Simulation summary

rutile TiO₂ (space group P4₂/mnm, tetragonal), fluorine dopant on an oxygen site (F(O)), charge 0, spin 1/2, about Cs symmetry, nucleus: Ti with 6 O at 1.88 to 2.01 Å, 2.84 Å from the atom with the most spin; HSE06 (remark: hardly checked against measurements for such a metal; much of the isotropic part may be the PAW potential's error; the orbital term is left out, and may be large); isotropic ⁴⁷Ti hyperfine coupling a 1.83 MHz